Simulation summary

r²SCAN+rVV10 run on Pb2Hf3S8 (space group C2/m) finished: E_f = -1.43 eV/atom